Task: estimate the DFT (r2SCAN) result for a substitutional zinc impurity (Zn_Si) in silicon (charge-neutral, N↑ − N↓ = 2) (remark: rough, as its electronic state depends on the k-points; sensitive to a small gap between the defect's levels).
Answer: on-site force constant of Zn along the softest direction 5.6 eV/Å², middle eigenvalue of the on-site force-constant matrix of Zn 5.6 eV/Å² and largest eigenvalue of the on-site force-constant matrix of Zn 9.8 eV/Å²